{"formula": "GaS (gallium(II) sulfide)", "sg": "P63mc", "case": "2D form, N = 2 layers", "xc": "PBE+D3(BJ)", "IP [eV]": 5.9, "measured": "GaS (P63/mmc): ionisation energy = 6.5 eV"}
{"formula": "HfTiH4", "sg": "R-3m", "xc": "GGA-PBE", "N(E) within ~0.4 eV of EF [states/eV per atom]": 0.389}
{"formula": "LiIrGa2", "sg": "Fm-3m", "case": "(110) surface, 8.5 Å film", "xc": "GGA-PBEsol", "mean distance to the closest neighbouring atom [Å]": 2.564, "film thickness t from the outermost nuclear positions [Å]": 7.613, "minimum interatomic distance [Å]": 2.482}
{"formula": "ordered Nb0.5Ta0.5Si", "sg": "Pmm2", "xc": "GGA-PBEsol", "N(E) within ~0.4 eV of EF [states/eV per atom]": 0.398}
{"formula": "ordered Sc0.8Al0.2N", "sg": "C2/m", "xc": "GGA-PBEsol", "formation energy from the elements [eV/atom]": -1.9}
{"formula": "Mn4 Ni7 Pt5", "sg": "Cmm2", "xc": "r²SCAN", "calculated band gap Eg [eV]": 0.0}
{"formula": "Ga3 N2 P1", "sg": "P3m1", "case": "Si incorporated on the Ga sublattice (Si_Ga) (site 3 of 6), 1-in-18 replacement", "xc": "r²SCAN", "substitution energy [eV]": 0.0}
{"formula": "B2 C1 Ni2 Th1", "sg": "I4/mmm", "case": "Co incorporated on the Ni sublattice (Co_Ni), 1-in-10 replacement", "xc": "r²SCAN", "lattice constant a [Å]": 3.684, "unit cell dimension c [Å]": 10.10, "average bond length at the dopant site (4 nearest neighbors) [Å]": 2.066, "change in cell volume per atom [%]": -0.200}